DFT results

Within r²SCAN ΔSCF on r²SCAN+rVV10 geometries, a C atom (in C5H9O2; bonded to 3 H and C; one of 3 alike) of reacted tBuCOOH (split into C5H9O2 (on Ti) and H (on Ti)) on clean (100)-oriented TiN surface (surface concentration Γ = 0.86 nm⁻²) (remark: not checked against measurements; other products may be lower) is found to have an initial-state part of the C 1s shift (relative to C bonded to 3 H and C in gaseous tBuCOOH, after adding the adsorbate-free surface's work function) of -0.68 eV.